First-principles data

Formula  Space group  System  Functional  Result
ordered Hg0.5Zn0.5Se  I-42d, #122  -  PBEsol  calculated energy separation between the highest filled and lowest empty states 0.022 eV
ClH2La  -  neutral H vacancy defect (6-fold site) in a sheet, 72-atom cell  WC  calculated width of the largest electronic gap close to E_F 1.368 eV; calculated energy separation between the highest filled and lowest empty states 0.548 eV